Calculated properties

Si, F–Au complex (Fᵢ–Au(Si)), q = 0, point group C1 by RPBE at r2SCAN's lattice (remark: the ground state's spin is unsure; further local modes may be missing) → length of the F–Si bond at the defect center in a supercell of 64 lattice sites with single-k-point sampling 1.643 Å
the 180° domain wall on (100) in polar orthorhombic (Pca21) HfO2, with the tetragonal pattern kept and the polar layers in register, strained across the polar axis by +1.5% along a and 0% along b by r2SCAN+rVV10 (remark: not checked against measurements) → domain wall formation energy per unit area 273 mJ/m², coherent domain-wall motion barrier per step, with O kept in its cation tetrahedron 122.1 mJ/m², change in polarization across the wall, with oxygen staying in its cation tetrahedron 102.2 μC cm⁻², dilation across the domain wall 4 pm
densified amorphous SiO2, one CO2 molecule, at one cell's lowest site, centred 3.02 Å from the nearest atom of the undisturbed glass, closest contact O to O 2.68 Å, at rest by r2SCAN+rVV10 (remark: the glass is a bond-switching model) → harmonic wavenumber ν̃ of the 7th highest guest mode in a rigid glass matrix 160 cm⁻¹, harmonic wavenumber ν̃ of the 8th highest guest mode in a rigid glass matrix 110 cm⁻¹, harmonic wavenumber ν̃ of the 9th highest guest mode in a rigid glass matrix 100 cm⁻¹
Ni dissolved interstitially in amorphous silicon nitride SiN:H with 20% H, midgap Fermi level by r2SCAN meta-GGA (remark: not checked against measurements; the glass is a bond-switching model) → q of the most stable charge state 0.00 e
polar orthorhombic HfO₂ (space group 29) with cation-site Co at 3.12% and compensating O vacancies on 1.56% of the O sublattice, stress-free, one Hf₃₁CoO₆₃ SQS, homogeneous ferroelectric reversal along the tetragonal-mediated path by HSE06 on r2SCAN+rVV10 geometries → calculated E_gap (at the transition state) 4.7 eV
8-formula-unit anatase TiO₂ supercell with 3 Ge substituted for Ti, single SQS, zero stress, space group P2, ideal anatase axes with a ≤ b by PBEsol on r2SCAN+rVV10 geometries (remark: this method missed its lab check) → electronic dielectric constant along a 5.64, clamped-ion permittivity along the b axis 5.64, optical permittivity ε∞ along c 5.58
gaseous CdF2, name: cadmium difluoride by B2GP-PLYP-D3(BJ)//ωB97X-D3(BJ) → vertical ionization potential 13.07 eV
MoC in P-6m2, Al diffusion by exchange with a vacancy, occupying the Mo lattice site, associated with a missing Mo atom by PBEsol on r2SCAN geometries (remark: not checked against measurements; activation energies built on it missed their lab check) → migration barrier within the (001) plane 2.78 eV, upper-bound activation energy for migration in three dimensions 3.51 eV, highest saddle-point energy for solute jumps, relative to the most stable solute–vacancy pair 1.06 eV